First-principles data

Compound	Space group	Functional	net magnetic moment μ [Bohr magnetons per atom]
Mg2ZnSe2S	Cmc21, #36	r2SCAN meta-GGA	0.0